Computed values

monoclinic SrZrFe₄Ge₄ (#12), ferromagnetic order | SCAN | net magnetization 0.9 μB/atom
Heusler MnCo₂Ge | DFT-LDA | net magnetization 1.3 μB/atom; vs experimental value: saturation moment per atom 1.33 μB (bulk)
tetragonal Fe₃Co₄Si (#123) | TM | net magnetization 1.8 μB/atom
trigonal LaMnSbO₆ (#149), P = 9 GPa | LMBJ | net magnetization 0.3 μB/atom
CuCoP2O7 (C2), at 16 GPa | DFT (r2SCAN) (remark: doubtful) | net magnetization 0.4 μB/atom
cubic MnNbZn₄ (#216) | vdW-DF | net magnetization 0.1 μB/atom
monoclinic Fe₃Cu₅ (#10) | DFT (PBEsol) (remark: doubtful) | net magnetization 0.0 μB/atom
Sr8RuIrO12 (R-3) | DFT (PBEsol) | net magnetization 0.1 μB/atom
SrFeAl2 (P21/m) | DFT (r2SCAN) | net magnetization 0.0 μB/atom
trigonal SnTaVS₆ (#149) | DFT-LDA | net magnetization 0.1 μB/atom
BaSrNiVO6 (F-43m) | DFT (r2SCAN) | net magnetization 0.1 μB/atom
tetragonal Sr₂NiO₃F (#129) | optB86b-vdW | net magnetization 0.1 μB/atom
cubic CoRhAl (#216), cell parameters taken from CoCuAl | DFT-LDA | net magnetization 0.6 μB/atom
tetragonal FeCo₂Rh (#119), cell parameters taken from FeIr₂Rh | DFT-LDA | net magnetization 1.7 μB/atom
orthorhombic Mn₂Ni₄PtPd (#47), ε_biax = +2.25% in the (001) plane | hybrid DFT (HSE06) | net magnetization 1.5 μB/atom
monoclinic Ca₂CoNi₃ (#12) | DFT (PBEsol) | net magnetization 0.0 μB/atom
cubic Rb₃CrH₆ (#225) | DFT-LDA | net magnetization 0.3 μB/atom
MnPd8 (I4/mmm), spins alternating (001) planes | hybrid DFT (HSE06) | net magnetization 0.0 μB/atom
rhombohedral Tl₄MnSnF₁₂ (#166), P = 4 GPa | DFT (PBEsol) | net magnetization 0.2 μB/atom
tetragonal CaCrCoC₂ (#119), uud spin arrangement | DFT (PBEsol) (remark: doubtful) | net magnetization 0.1 μB/atom
hexagonal diplutonium trioxide, +1.2% strain applied along the [112̄0] axis | SOGGA11 | net magnetization 2.0 μB/atom
tetragonal RuTiTaO₆ (#102), ε_biax = -0.5% in the (001) plane | hybrid DFT (HSE06) | net magnetization 0.1 μB/atom
MgFeSn (P4/nmm), spins 90° spiral | WC | net magnetization 0.0 μB/atom
rhombohedral ScBi₂FeO₆ (#148), cell parameters taken from TiBi₂FeO₆ | DFT (PBEsol) (remark: doubtful: the cells may be in different spin or electronic states, so their differences needn't come from the stated change) | net magnetization 0.1 μB/atom
monoclinic RbCo₃O₆ (#12), ε_biax = +1% in the (010) plane | DFT (PBEsol) | net magnetization 0.2 μB/atom
tetragonal Co₄AgAl₅ (#123) | HSE03 | net magnetization 0.3 μB/atom
Ba2PrRuO6 (P4/mmm), +1.5% uniaxial strain along [100] | HLE17 (remark: doubtful) | net magnetization 0.4 μB/atom
hexagonal VPtAl (#194) | DFT (PBEsol) | net magnetization 0.1 μB/atom
rhombohedral Na₂MnTeO₆ (#146), ↑↓↑↓ spin stacking of (101̄1) planes | DFT (PBEsol) | net magnetization 0.0 μB/atom
NiFe2Se4 (C2/m), -2.25% biaxial strain in the (001) plane, other dimensions held | DFT-LDA | net magnetization 0.4 μB/atom
tetragonal Pt₈Ni (#139) | hybrid DFT (HSE06) | net magnetization 0.5 μB/atom
rhombohedral Ta₂Fe₃Ni (#166), ↑↑ spin arrangement | DFT-LDA | net magnetization 0.5 μB/atom